Formula; Symmetry; Method; Result
LaGaAl; C2/m; r2SCAN meta-GGA; resistivity times mean free path along worst axis 36.1 ×10⁻¹⁶ Ω m²
Tl3Y2CrS6; #12; r2SCAN meta-GGA; volume 24.4 Å³/atom
ZrTi2Fe3; #123; r2SCAN meta-GGA; "magnetisation 0.28 T; spin polarisation at Fermi level -31 %"
Ba4LaTi5O15; #12; r2SCAN+U; "field gradient Vzz (La) 2.73 ×10²¹ V/m²; field gradient's asymmetry (La) 0.91; quadrupole coupling size (La) 13.6 MHz; highest NQR line (La) 2.66 MHz"
Ba3La4Te8; C2/m; r2SCAN+rVV10; "band centre from the Fermi level (filled shells, Te 5s) -11.53 eV; electrons per atom (filled shells, Te 5p) 4.8; band centre from the Fermi level (filled shells, Te 5p) -3.23 eV"
ordered Ba0.5Sr0.5PtGa2; #38; r2SCAN meta-GGA; "reflectance (450 nm) 40 %; reflectance (550 nm) 53 %; reflectance (633 nm) 59 %; reflectance (650 nm) 59 %"
Sr3Al2ZrO9; #164; r2SCAN meta-GGA; "quadrupole coupling size (Zr) 11.2 MHz; highest NQR line (Zr) 3.37 MHz"
RbY2AgTe4; #63; r2SCAN+rVV10; "mean Bader charge (Rb) 0.78 e; mean Bader charge (Ag) 0.02 e; mean Bader charge (Y) 1.88 e; mean Bader charge (Te) -1.14 e"
Ni4IrPd; #123; r2SCAN + spin-orbit coupling; "magnetic anisotropy constant -3.66 MJ/m³; magnetic anisotropy energy -0.33 meV per magnetic atom; spin magnetisation 0.61 T"
Y8Mg2In; #12; r2SCAN meta-GGA; elastic constant (C46) 13.2 GPa
Y3PtAg2; #164; r2SCAN meta-GGA; volume 22.7 Å³/atom
Nb2VRu3; #123; r2SCAN meta-GGA; mean interband ε2 from 800 to 2500 nm 47
V4CrIr; #65; r2SCAN meta-GGA; "shear modulus 112 GPa; Young's modulus 281 GPa; Poisson ratio 0.25; density 9.51 g/cm³; hydrostatic bulk modulus 187 GPa; universal anisotropy index 0.12"
Y5Mg4Ag; #123; r2SCAN meta-GGA; "log moment slope with log volume 1.11; hydrostatic bulk modulus 47.5 GPa"
TaRh9Sn2; #123; r2SCAN meta-GGA; "permittivity at 633 nm (ε1) 1.5; permittivity at 633 nm (ε2) 33"
TlAgGa2Cl8; #148; r2SCAN+rVV10; "mean Bader charge (Tl) 0.81 e; mean Bader charge (Ag) 0.66 e; mean Bader charge (Ga) 1.64 e; mean Bader charge (Cl) -0.60 e"